Simulation summary

## Sc6CrO12 in R-3
DFT (r2SCAN) results
me* in the ab plane: 11 m_e
me* along c: 2.9 m_e

## orthorhombic Ba2TaOS3 in Immm, No. 71
DFT (r2SCAN) results
ε2^inter(3 eV): 2.9
ε2^inter(5 eV): 4.7